Calculations on the (112̄0) 180° domain wall in wurtzite CuI (armchair 180° wall, a-lattice strained biaxially by +3%, ⊥ P_s) with r2SCAN+rVV10 (remark: not checked against measurements; small changes of the gap are unreliable) yield a calculated band gap (of a single domain, on the supercell's k-mesh) of 1.65 eV, a calculated band gap (with the walls, on the supercell's k-mesh) of 1.65 eV, a VBM shift relative to a single domain of -0.05 eV and a conduction band minimum relative to that of a single domain of -0.05 eV. With dielectric-dependent range-separated hybrid r2SCAN, we obtain for Ga on Ge's site in free-standing monolayer GeS (puckered) a q at E_F = E_VBM + E_g/2 of 0.00 e, a maximum stable charge state of 1 e and a lowest accessible stable charge state q of -1 e. Calculations on a Zn atom (bonded to 4 O; to 5 O without the defect; 2.07 Å from the defect) at an O vacancy (charge 0; the missing O was bonded to 1 In and 3 Zn; nearest metals Zn at 1.7 Å, In at 1.9 Å, Zn at 2.1 Å, Zn at 2.4 Å and Zn at 3.2 Å) in a-InZnO (In:Zn = 1:3) with r2SCAN meta-GGA (remark: such values missed their lab check; a learned potential made the glass; it may ionize in a larger cell; the sign means little, as η is near 1) yield a ⁶⁷Zn NQCC (C_Q) of 25.0 MHz and an asymmetry η_Q of the quadrupole coupling tensor of 0.90. With rev-vdW-DF2//r2SCAN+rVV10, we obtain for the reaction YCl2* + F* → Y vacancy + YFCl2(g) at a top Y atom (originally bonded to 8 F) on YF3(010) (1.66 nm² cell) (remark: not checked against measurements) an energy change on desorption of the etch product of 5.45 eV. Calculations on gaseous SiF4 with PBE0-D3(BJ) yield a permanent dipole moment of 0.00 D, an energy of the highest occupied molecular orbital of -12.80 eV, a calculated H-L gap of 12.28 eV, a ZPVE of 33.0 kJ/mol, a standard molar entropy S°_m(298 K) of 284 J/(mol K) and an ω of the strongest IR band (harmonic) of 1026 cm^-1. Calculations on an N atom (in C4H12N2Sn; bonded to 2 C and Sn) of reacted Sn(NMe2)4 (split into C4H12N2Sn (on W) and 2 × C2H6N (on W)) on clean W(110) (at a coverage of 0.88/nm²) with PBEsol ΔSCF on r2SCAN+rVV10 geometries (remark: not checked against measurements; other products may be lower; the hole is probably overscreened in this small cell; a charge-transfer final state, so the main line may lie higher) yield a N 1s BE shift vs. N bonded to 2 C and Sn in Sn(NMe2)4(g) (WF of adsorbate-free surface added) of -0.58 eV. With rev-vdW-DF2, we obtain for an adsorbed tin cluster of 6 atoms on clean α-Al₂O₃(0001) (most stable configuration found, no reaction with the surface) (remark: the same calculation in r2SCAN+rVV10 missed its lab check; the program warned about an electronic state) an energy released per atom on forming the adsorbed cluster from free gas-phase atoms (positive if exothermic) of 3.04 eV. With LDA on r2SCAN geometries, we obtain for slip by 1/3[2-1-10] on (0001) in CSi (P6₃mc) (4H structure, between shuffle planes, tensile normal strain of 3%, energy taken as an enthalpy under that constant normal stress) (remark: not checked against measurements) an unstable stacking energy, atoms relaxed laterally as well as along the fault normal of 3610 mJ/m². Calculations on electron-impact dissociative attachment of SiF(NH₃) gas forming Si(NH₃) and F⁻ with ωB97M-V//ωB97X-D3(BJ) (remark: not checked against measurements) yield a 0 K thermochemical threshold energy of 2.64 eV. With r2SCAN-D4//ωB97X-D3(BJ), we obtain for the SnF(NH₂)₂⁻ + F dissociation channel of electron attachment to an isolated SnF₂(NH₂)₂ molecule (remark: not checked against measurements) a 0 K thermochemical threshold energy of 2.33 eV. With transition-state theory on PBEsol, we obtain for a single Rh adatom on Rh(111) with Bi in a quarter of its top layer (remark: not checked against measurements; the added element's arrangement is assumed) an adatom hop rate per path along the easy diffusion direction at 25 °C of 74 s⁻¹, an adatom hop rate per path along the easy diffusion direction at 100 °C of 7900 s⁻¹, an adatom hop rate per path along the easy diffusion direction at 250 °C of 1.6e+06 s⁻¹ and an adatom hop rate per path along the easy diffusion direction at 400 °C of 3.1e+07 s⁻¹. With LDA on r2SCAN+rVV10 geometries, we obtain for a free-standing (110) slab of tetragonal (P42/nmc) ZrO₂ with 8 cation layers (2 oxygen per 26 Å² of each face exchanged for 2 fluorine apiece, indices for lattice parameters 3.6, 3.6 and 5.2 Å) (remark: not checked against measurements) a bulk energy difference ΔE, parent phase minus monoclinic (P21/c) phase of 54.7 meV per cation.